Calculated properties

formula  space group  system  functional  remark  result
gaseous ZnMe(NC4H8)  -  name: methyl(pyrrolidino)zinc  G0W0@ωB97X-D3(BJ)//ωB97X-D3(BJ)  not checked against measurements  electron binding energy of occupied level 2, numbered downward from the highest with degenerate levels taken together 10.2 eV; electron binding energy of occupied level 3, numbered downward from the highest with degenerate levels taken together 11.4 eV; electron binding energy of occupied level 4, numbered downward from the highest with degenerate levels taken together 11.5 eV; electron binding energy of occupied level 5, numbered downward from the highest with degenerate levels taken together 11.9 eV; electron binding energy of occupied level 6, numbered downward from the highest with degenerate levels taken together 12.1 eV; electron binding energy of occupied level 7, numbered downward from the highest with degenerate levels taken together 12.7 eV
bare C54-TiSi2(001)  -  C atom (bonded to N and 3 C; one of 2 alike) of intact adsorbed SiH2(NHtBu)2, coverage 0.64 per nm²  r²SCAN on r²SCAN+rVV10 geometries  the thin slab distorts; the surface is metastable, as it has a lower form; at best metastable, as a reacted form is lower; the hole is probably overscreened in this small cell  QTAIM charge of C in the presence of the core hole, including the hole's charge -0.65 e; screening electrons gained by the adsorbate with the core hole (Bader count, which overstates charge transfer) 0.49
reaction SiHCl3* → SiCl3* + H* on Si-terminated MnP-type RhSi(011) (axes b < a < c) precovered with 3.8 PF3 per nm²  -  1.58 nm² cell  r²SCAN+rVV10//rev-vdW-DF2  the same calculation in rev-vdW-DF2 missed its lab check on clean surfaces' barriers  barrier height from the adsorbed reactant to the transition state 0.22 eV; transition-state energy relative to the gas-phase reactant -0.25 eV
short-circuited TaN(111)/Pca2_1-Hf0.5Zr0.5O2(001)/TaN(111) heterostructure with each electrode terminated by its Ta plane  -  8 cation planes thick, ordered alloy, rock-salt TaN strained to fit the film, abrupt single-domain model, polarization counted from cubic fluorite  LDA on r²SCAN+rVV10 geometries  not checked against measurements; an electrode reconstructed  out-of-plane electric field Ez inside the film (negative if antiparallel to P) 4.3 MV/cm
gaseous SiCl3(hfac)  -  name: trichloro(hexafluoroacetylacetonato)silane  G0W0@ωB97X-D3(BJ)//ωB97X-D3(BJ)  -  electron binding energy of occupied level 13, numbered downward from the highest with degenerate levels taken together 15.6 eV; electron binding energy of occupied level 14, numbered downward from the highest with degenerate levels taken together 15.6 eV; electron binding energy of occupied level 15, numbered downward from the highest with degenerate levels taken together 15.7 eV; electron binding energy of occupied level 16, numbered downward from the highest with degenerate levels taken together 16.3 eV; electron binding energy of occupied level 17, numbered downward from the highest with degenerate levels taken together 16.9 eV; electron binding energy of occupied level 18, numbered downward from the highest with degenerate levels taken together 17.3 eV
bare molybdenum (110) substrate  -  band of the Si-C stretch of CH3 bonded to Si (one mode per cell) at the reacting site before the step Cl* + SiMe3* → SiMe3Cl (earlier: SiMe3Cl dissociates at its bond to Cl), 1.1 nm² cell  r²SCAN+rVV10  such values missed their lab check in r2SCAN+rVV10  harmonic wavenumber 662 cm^-1
the aqueous oxidation of the Ge-H bond of GeH(SiH3)2-H (a cluster model of SiGe) by peracetic acid with HF  -  3 further explicit waters, etchant at 1 mol/L, its parts already together, one-step oxidation  ωB97M-V/SMD//B3LYP-D4  this method missed its lab check; probably too high, as this functional overestimates saddles with a long O-O bond  G(TS) − G(separated reactants) at 25 °C for the step that forms Ge–O and H–O, breaks Ge–H and O–O and transfers 2 H 127.3 kJ/mol
2×1 dimer-reconstructed (100) face of Si0.5Ge0.5, with one Cl bonded to each dimer atom, once it has adsorbed 13.1 × 10¹⁴ O cm⁻²  -  removal of one surface atom as SiCl(g), 1.23 nm² cell  r²SCAN+rVV10  not checked against measurements; a rebuilt layer, which a real surface needn't reach; an upper bound; one random arrangement of the alloy  ΔE_removal at the most favorable site found, with any ligands drawn from the surface 6.51 eV
Mg-doped InAlP2 (P-4m2, 1.4×10²¹ cm⁻³, 12.5% of Al sites substituted)  -  ordered alloy, periodic array of neutral dopants, at the undoped r2SCAN lattice, no spin-orbit coupling  HSE06 on r²SCAN geometries  not checked against measurements  ΔEV on doping (host-core aligned) 0.086 eV; valence-band-edge spectral weight after doping 97 %; atom-projected weight of Mg at the valence band edge EV 0.5 %; CBM shift upon doping, with host-core alignment 0.074 eV; retained spectral weight at the conduction band minimum (CBM) 98 %; Mg character of the CBM 0.7 %
defect complex of C_O and H near the interface of amorphous Al2O3 on amorphous InGaZnO4  -  6.3 Å into the amorphous InGaZnO4 from interface 2  HISS  one site in one model; one charge is only metastable; the passivant doesn't stay bonded at the defect; the defect moves or rebonds away from this site; includes a wider rearrangement of the stack; an unsure charge correction; its depth differs with its charge; the same calculation in HSE06 missed its lab check  (+7/+5) charge transition level above the VBM of amorphous InGaZnO4 5.48 eV
Si dangling bond back-bonded to three C atoms near the interface of SiO2 on the polar faces of 4H-SiC (model 3)  -  0.6 Å into the 4H-SiC from interface 1, the Si face, (0001), of 4H-SiC against SiO2, total charge 0, reaction: Si• + HCl → Si-Cl + H  RPBE + transition-state theory with a kT/h prefactor  one path at one site in one model; the released atom ends up bonded, not free; not checked against measurements  log10 of the zero-point-energy-corrected forward reaction frequency in Hz (s⁻¹) at 125 °C 5.8; log10 of the zero-point-energy-corrected forward reaction frequency in Hz (s⁻¹) at 400 °C 8.9; log10(k_rev/s⁻¹) with zero-point energy correction at 125 °C -18.9; log10(k_rev/s⁻¹) with zero-point energy correction at 400 °C -5.7
H-terminated Ge(100)-(2×1), one H per dimer atom, after substituting F for 6.3 H per nm²  -  1.28 nm² cell  r²SCAN+rVV10  -  number of severed backbonds in the slab cell 0
N vacancy close to the Al0.25Ga0.75N(0001)/Al2O3 interface  -  6.1 Å into the Al0.25Ga0.75N from interface 2, the N face, (000-1), of Al0.25Ga0.75N against Al2O3, at a site bonded to 1 Al + 3 Ga  HSE06  one site in one model; a metastable level; this method missed its lab check; includes rebonding  Franck–Condon (vertical) charge transition level, +3 → +2, above the Al0.25Ga0.75N valence band edge 1.83 eV; E_relax after vertical transition (+3 → +2) 1.04 eV; Franck–Condon (vertical) charge transition level, +2 → +3, above the Al0.25Ga0.75N valence band edge -0.28 eV; E_relax after vertical transition (+2 → +3) 1.07 eV; total mass-weighted displacement, +3/+2 4.1 amu^½ Å
bare Ta(110) slab  -  surface Ta atom (bonded to H and 10 Ta, and to C and Pt of the adsorbate; 0.2 Å above the adsorbate-free surface's top heavy atom) beside reacted Pt(MeCp)Me3 (split into C8H13Pt (on Ta) and CH3 (on Ta)), coverage 0.81 per nm²  PBEsol ΔSCF on r²SCAN+rVV10 geometries  its lab check passed, but had no case like this; other products may be lower  binding energy of the Ta 4f7/2 photoemission line (zero at the Fermi level, calibrated using one measured line) 22.24 eV; Ta 4f7/2 binding energy shift relative to the substrate peak 0.67 eV
amorphous Ga-Zn-O with Ga:Zn = 1:2  -  O atom (bonded to 2 Ga and 2 Zn; 3.70 Å from the defect) at an O vacancy (charge +2; the missing O was bonded to 1 Ga and 3 Zn; nearest metals Ga at 1.8 Å, Zn at 2.2 Å, Zn at 2.3 Å, Zn at 2.3 Å and Zn at 3.1 Å)  r²SCAN  not checked against measurements; a learned potential made the glass; without the cell's charged background, about 0.2 eV higher per unit of positive charge; with the core hole its sign may differ  initial-state O 1s core-level shift (CLS) from the mean O binding energy in the defect-free film 1.14 eV; initial-state ΔBE(O 1s) vs. the same atom without the defect 0.30 eV
α-cristobalite SiO2(101) with 4.9 single silanols per nm²  -  band of the symmetric Hf-O stretch of O bonded to two Hf (mixed with the Hf-N stretch of N bonded to two C and Hf; Hf-O stretch of OH bonded to two Hf; one mode per cell) at the reacting site after the step Hf-O-H* + Hf(NMe2)4 → Hf-O-Hf(NMe2)3* + HNMe2 (earlier: HfCl4 binds at O-H and loses Cl as HCl, then H2O replaces the grafted group's Cl with OH, releasing HCl (three times)), 1.6 nm² cell  r²SCAN+rVV10  the product may have lower forms  mean bond distance of the stretching bonds 1.985 angstrom; interatomic force constant along the bond axis, from the Cartesian Hessian 15.9 eV/Å²; participation of the named motion in the band 26 %
amorphous In-Ga-O with In:Ga = 1:2  -  O atom (neighbours Ga at 1.89 Å (which has 5 O), In at 2.11 Å (5 O), In at 2.14 Å (5 O), In at 2.36 Å (6 O)), defect-free, quenched sample 4, 1 eV broadening, energy scale calibrated to ZnO's measured peak  r²SCAN with half a core hole  such values missed their lab check; a learned potential made the glass  E_onset (O K-edge, σ = 0.25 Mb) 531.65 eV; intensity-weighted mean energy of the O K-edge absorption (528–548 eV) 539.01 eV; O K-edge XAS peak position (1st of 5 peaks) 533.4 eV; hν at the 2nd of 5 O K-edge absorption maxima 534.9 eV; photon energy at the 3rd of 5 O K-edge absorption maxima 536.6 eV; O K-edge XANES peak energy (peak 4 of 5) 540.6 eV
Ga dangling bond with two Sb and one O back-bond near the Al2O3/Ga-terminated GaSb(001) interface  -  0.2 Å into the GaSb from interface 1, the upper cation-terminated (001) face of GaSb against Al2O3, total charge 0, reaction: Ga• + H2O → Ga-OH + H  RPBE  one path at one site in one model; the released atom ends up bonded, not free; the reactants have a lower arrangement; not checked against measurements  EIS relative to neutral DB + H2O(g) 0.97 eV
3C-SiC  F-43m  Zn on Si's site, net spin 3 μB at charge +1 and 2 μB at charge 0  HISS  such values missed their lab check  E_rel (q = +1, from the q = 0 geometry) 0.40 eV; mean number of phonons emitted (Huang–Rhys factor) on relaxing in charge state +1 from the charge 0 geometry 8.1; effective vibrational quantum ħΩ at charge +1 along the generalized coordinate Q between charge states +1 and 0 42 meV; E_rel (q = 0, from the q = +1 geometry) 0.42 eV; mean number of phonons emitted (Huang–Rhys factor) on relaxing in charge state 0 from the charge +1 geometry 8.0; effective vibrational quantum ħΩ at charge 0 along the generalized coordinate Q between charge states +1 and 0 46 meV
dissociation SiH2I2* → SiHI2* + H* on the mixed Ru/Si-terminated RuSi(110) surface (CsCl structure) precovered with 3.1 PF3 per nm²  -  0.97 nm² cell  optB88-vdW//rev-vdW-DF2  not checked against measurements; it may split as it lands  reaction energy for separately adsorbed reactants and products -0.96 eV
Co_6/m-WO3(001) (clean surface)  -  lowest form found, unreacted with the surface  PBEsol  the same calculation in r2SCAN+rVV10 missed its lab check; may include a change of the surface itself; an atom lies within the surface; includes the cost of raising sunken adatoms to the surface  binding energy per atom relative to isolated adatoms (positive = bound) -0.08 eV; detachment energy of one atom to an isolated adatom -0.27 eV
B_Ta in a-TaC  -  mean over sites  RPBE on r²SCAN geometries  not checked against measurements; a learned potential made the glass; some hops differ from the host atom's; sites were chosen for an easy hop of the host's atom  binding energy of the solute–V_Ta pair at neighbouring sites (positive = bound) 0.04 eV; excess activation energy of vacancy-mediated hopping over Ta's own (hop barrier difference less vacancy binding) -0.59 eV
zinc blende Al0.75Sc0.25N with Mg on 2.08% of the cation sites and Hf on 2.08% of the cation sites  -  stress-free, one quasi-random Al34Sc12HfMgN48 cell  r²SCAN+rVV10  -  average effective coordination number of Hf 4.0; mean Hf bond length 2.039 angstrom; average effective coordination number of N 3.8; mean N bond length 1.940 angstrom
polar orthorhombic (Pca21) ZrO2 with Se on 6.25% of the anion sites  -  stress-free, Zr32O60Se4 cell, lowest unconstrained path found for polarization reversal in 32 formula units  r²SCAN  not checked against measurements  polarisation switching barrier 28.2 meV per formula unit